First-principles data

Calculations on the (100) surface of Si5C2Ge3 in Imm2 (7.0 Å film) with LDA yield an electronic density of states near the Fermi level (within about 0.2 eV) of 0.156 states/eV per atom.
With LDA, we obtain for FeNbO2Se2 in P2/m an electronic density of states near the Fermi level (within about 0.2 eV) of 0.632 states/eV per atom, a near-EF spin polarization of -42.74 % and a highest spin moment of any atom of 2.896 μB.
Calculations on a free-standing 2D crystal of monoclinic ZrSnSe4 in P2/m (2 monolayers) with LDA yield an electronic density of states near the Fermi level (within about 0.2 eV) of 0.242 states/eV per atom.
Calculations on the (001) face of orthorhombic Mn2CoO3 in Immm (17.8 Å thick film) with PBEsol yield an electronic density of states near the Fermi level (within about 0.2 eV) of 0.645 states/eV per atom, a near-EF spin polarization of -9.34 % and a highest spin moment of any atom of 3.791 μB.
Calculations on L10 FeNi in P4/mmm with PBE yield an electronic density of states near the Fermi level (within about 0.2 eV) of 0.620 states/eV per atom, a Fermi velocity averaged over the Fermi surface of 4.705 10⁵ m/s, a near-EF spin polarization of -35.45 % and a highest spin moment of any atom of 2.626 μB. Experiment gives Fe0.5Ni0.5 (alloy, Fm-3m) an ordered moment of 2.6 μB (for Fe, neutron diffraction and magnetometry).
Calculations on orthorhombic W2Mo in Cmme with r2SCAN yield an electronic density of states near the Fermi level (within about 0.2 eV) of 0.460 states/eV per atom.
With PBE+rVV10L, we obtain for NiAs-type TiS an electronic density of states near the Fermi level (within about 0.2 eV) of 0.620 states/eV per atom.
With PBE+SOC, we obtain for a film with its surfaces parallel to the (010) planes of WZrSi2 (thickness t ≈ 10 Å (ordered-cell indices)) an electronic density of states near the Fermi level (within about 0.2 eV) of 0.711 states/eV per atom.
Calculations on the (100) face of orthorhombic NbMo2 in Fmmm (6.3 Å thick film) with RPBE yield an electronic density of states near the Fermi level (within about 0.2 eV) of 1.321 states/eV per atom.
With PBEsol, we obtain for the (110) surface of bcc Fe in Im-3m (9.8 Å film) an electronic density of states near the Fermi level (within about 0.2 eV) of 1.144 states/eV per atom, a near-EF spin polarization of 21.56 % and a highest spin moment of any atom of 2.408 μB.
With PBEsol, we obtain for the (100) face of tetragonal CoNi2Si6 in I4/mmm (5.7 Å thick film) an electronic density of states near the Fermi level (within about 0.2 eV) of 0.518 states/eV per atom.
With revPBE, we obtain for tetragonal VMnP in P4/nmm (remark: doubtful) an electronic density of states near the Fermi level (within about 0.2 eV) of 0.754 states/eV per atom, a near-EF spin polarization of -33.54 % and a highest spin moment of any atom of 1.570 μB.
With r2SCAN, we obtain for the (010) face of orthorhombic ordered Hf0.5Zr0.5Si in Pmc21 (5.2 Å thick film) an electronic density of states near the Fermi level (within about 0.2 eV) of 0.921 states/eV per atom.
Calculations on the (110) face of tetragonal NaBi in P4/mmm (12.0 Å thick film) with PBE yield an electronic density of states near the Fermi level (within about 0.2 eV) of 0.565 states/eV per atom.
With AM05, we obtain for trigonal AuCuIn2 in P-3m1 an electronic density of states near the Fermi level (within about 0.2 eV) of 0.411 states/eV per atom and a Fermi velocity averaged over the Fermi surface of 10.52 10⁵ m/s.
Calculations on hcp Lu with r2SCAN+D3(BJ) yield an electronic density of states near the Fermi level (within about 0.2 eV) of 1.552 states/eV per atom and a Fermi velocity averaged over the Fermi surface of 3.238 10⁵ m/s.
With PBE, we obtain for the (100) face of monoclinic RuCoSi2 in P21 (4.6 Å thick film) an electronic density of states near the Fermi level (within about 0.2 eV) of 0.895 states/eV per atom, a near-EF spin polarization of -23.54 % and a highest spin moment of any atom of 0.331 μB.
Calculations on the (110) face of orthorhombic CoNiGeSi in Pmm2 (4.4 Å thick film) with r2SCAN yield an electronic density of states near the Fermi level (within about 0.2 eV) of 0.763 states/eV per atom.
With LDA, we obtain for a film with its surfaces parallel to the (111) planes of Sc (slab thickness of about 8 Å) an electronic density of states near the Fermi level (within about 0.2 eV) of 2.353 states/eV per atom.
Calculations on a (11-20) film of SrSi2 (about 10 Å thick, with Ba for the outermost Sr) with PBE (remark: doubtful) yield an electronic density of states near the Fermi level (within about 0.2 eV) of 0.262 states/eV per atom.
Calculations on the (001) face of rock-salt TaC in Fm-3m (8.9 Å thick film) with MS2 yield an electronic density of states near the Fermi level (within about 0.2 eV) of 0.283 states/eV per atom.
With PBEsol, we obtain for the (100) face of epsilon-Cu3Sn in Pmmn (6.4 Å thick film) an electronic density of states near the Fermi level (within about 0.2 eV) of 0.387 states/eV per atom.
Calculations on the (110) face of tetragonal IrPd in P4/mmm (3.9 Å thick film) with PBE yield an electronic density of states near the Fermi level (within about 0.2 eV) of 1.805 states/eV per atom.
With r2SCAN, we obtain for monoclinic NiCu6 in C2/m an electronic density of states near the Fermi level (within about 0.2 eV) of 0.399 states/eV per atom.